{"compound": "Pb2CdSe3", "space_group": "P-3m1", "method": "MACE-MPA-0 (machine-learned potential)", "compression modulus [GPa]": 48}
{"compound": "trigonal HfSSe", "space_group": "P-3m1", "system": "at 8 GPa", "method": "r2SCAN+rVV10", "volume per atom [Å³ per atom]": 20.6}
{"compound": "orthorhombic HFeS2", "space_group": "Cmcm", "method": "LDA", "remark": "doubtful", "volume per atom [Å³ per atom]": 12.9}
{"compound": "Zn2Ge2AsP3", "space_group": "C2", "system": "at 4.5 GPa", "method": "PBE+D3", "electron band mass [m_0]": 0.37}